Simulation summary

[r²SCAN+rVV10] OH-terminated α-quartz SiO2(0001) (9.7 geminal silanols/nm²), etch step (*O)2Si(OH)2 + HF(g) + HF(g) → (*O)2SiF(OH) + HF(g) + H2O(g) (HF replacing OH, with a second HF as the proton's relay), 1.44 nm² cell: q_Bader(Si, reacting atom) at the TS = 3.36 e, q_Bader(O, reacting atom) at the TS = -1.43 e